Task: estimate the LAK on r2SCAN geometries result for Ga-substituted Zn$_{2}$SnO$_{4}$ (P$_{4122}$) (3.12% Zn-site substitution, [Ga] = 7.7×10²⁰ cm⁻³) (periodic array of neutral dopants, site beside 6 O, at the undoped r2SCAN lattice, site symmetry 2, no spin-orbit coupling) (remark: not checked against measurements).
Answer: calculated undoped host band gap 2.267 eV

Task: estimate the harmonic transition-state theory on rev-vdW-DF2 result for NH$_{2}$(a) → NH(a) + H(a) on Si-terminated t-WSi$_{2}$(112) predosed to a coverage of 7.2 N atoms/nm² (1.24 nm² cell) (remark: this method missed its lab check on clean surfaces' barriers; the surface itself rearranges).
Answer: log10(k$_{1}$/s⁻¹), forward step, T = 200 °C -2.9, log10(k$_{1}$/s⁻¹), forward step, T = 300 °C -0.3, log10(k$_{1}$/s⁻¹), forward step, T = 400 °C 1.6 and log10(k$_{rev}$/s⁻¹) at 300 °C, per site at unit coverages -0.3

Q: What does r2SCAN on HSE06 geometries give for Ga-site Nb (NbGa) in gallium nitride (charge +1, spin 1/2, about C1 symmetry, nucleus: Ga with 4 N at 1.93 to 1.96 Å, 3.28 Å from the atom with the most spin, the higher in isotropic coupling's size of 2 such) (remark: the isotropic part lacks core polarization; in a test radical the isotropic part was over 25% off the all-electron value)?
A: The ⁶⁹Ga isotropic hyperfine coupling is 121 MHz and the Ga-69 dipolar hyperfine constant A$_{dip}$ (A∥ = A$_{iso}$ + 2A_dip) is 4.58 MHz.

Task: estimate the PBE0-D3(BJ)/SMD//B3LYP-D4 result for aqueous-phase Si–O bond scission by HF + H$_{3}$O⁺ in the SiGe model cluster Si(GeH$_{3}$)$_{3}$-OH (3 further explicit waters, etchant at 1 mol/L, its parts already together, associative path) (remark: this method missed its lab check; no saddle was found, so a constrained structure stands in for it).
Answer: ΔG of TS2 vs. separated reactants (Si–O cleavage, 25 °C) 51.2 kJ mol⁻¹

Task: estimate the ωB97X-D3(BJ) result for Pt(CH$_{2}$CHCH$_{2}$)$_{2}$ + N$_{2}$H$_{4}$ → Pt(CH$_{2}$CHCH$_{2}$)$_{2}$(NH$_{2}$)$_{2}$ (gas phase, oxidative addition) (remark: a species has a lower, rearranged form).
Answer: r(N···N) in the product, broken bond 2.93 angstrom, Mayer bond order of the broken N–N bond in the product 0.00, length of the new platinum–nitrogen bond in the reaction product 2.06 angstrom, Mayer bond order of the new Pt-N bond in the product 0.85 and Hirshfeld charge at the Pt center of the product 0.57 e

Task: estimate the DFT (LDA) result for o-ZrO$_{2}$ (Pca2₁, polar) with 1.56% of O sites vacant and uncompensated (clamped to the polar phase's (111) plane at 0% biaxial strain, in its own lowest orientation, Zr32O63 cell) (remark: not checked against measurements).
Answer: shortest lattice parameter of the pseudocubic cell 5.017 angstrom, middle pseudocubic lattice parameter 5.021 angstrom and long-axis lattice parameter of the pseudocubic cell 5.211 angstrom

Q: What does r2SCAN with HSE06 band edges give for interstitial Fe (Fe$_{\mathrm{i}}$) in trigonal lithium niobate (in the growth that favours it most, with chemical potentials relative to the elements of 0 eV for Fe) (remark: a lower state may be missing; an unsure finite-size correction; not checked against measurements)?
A: The formation energy at the VBM for charge state +6 is -12.43 eV.

Q: What does RPBE give for a lone Au adatom at a square-microfaceted A step on Os(0001)?
A: The energy at the lower step edge relative to the terrace is -0.701 eV.

Task: estimate the optB88-vdW//rev-vdW-DF2 result for atomic I on Si-terminated tetragonal MoSi$_{2}$(112) with 1.8 C$_{6}$H$_{6}$ per nm² preadsorbed (1.65 nm² cell) (remark: the same calculation in rev-vdW-DF2 missed its lab check on clean surfaces; an adsorbed state may be short-lived; the clean surface's cell may differ in width).
Answer: ΔΔE_ads vs. clean surface (positive = weaker binding) 0.08 eV

Task: estimate the LDA + Kubo-Greenwood on PBEsol geometries result for random substitution of ruthenium by tungsten in ruthenium [P6$_{3}$/mmc] (12.0 per 100 lattice sites, atoms at rest, averaged over directions).
Answer: ρ$_{res}$ 18.3 micro-ohm cm and residual resistivity per unit defect concentration 1.5 μΩ cm per % of sites

Q: What does LAK on r2SCAN geometries give for AlN (P63mc) with Tl on 2.78% of the Al sites (1.3×10²¹ cm⁻³) (periodic array of neutral dopants, at the undoped r2SCAN lattice, no spin-orbit coupling) (remark: not checked against measurements; the conduction band edge is ill-defined)?
A: The energy shift on doping of the lowest component of the split conduction band minimum is -0.900 eV, the spectral weight (split conduction band edge, lowest level) is 48 %, the shift of the second-lowest split CBM level upon doping is 0.441 eV and the spectral weight carried by the second-lowest level arising from the conduction-band-edge splitting is 50 %.

Q: What does TASK give for an N vacancy with added H and F near the interface of Si3N4 on the polar faces of GaN (1.2 Å into the amorphous Si3N4 from interface 1, the Ga face, (0001), of GaN against Si3N4) (remark: one site in one model; the glass itself may hold the carrier; the same calculation in HSE06 missed its lab check)?
A: The (+3/+1) charge transition level above the VBM of GaN is 0.94 eV.